At the one-shot HSE06 on r2SCAN+rVV10 orbitals and geometries level, an unsupported (010) nanosheet comprising 6 cationic layers of antipolar Pbca-Hf0.5Zr0.5O2 (indexed on a 10.0 × 5.2 × 5.1 Å cell, Hf and Zr in alternate planes, with 2 × (O replaced by NH) on each face per 51 Å² cell) (remark: not checked against measurements; the bare film is only metastable) shows a ΔE_rxn of the bare slab with NH3, evolving H2O, per O exchanged for NH (negative if exothermic) of 0.834 eV.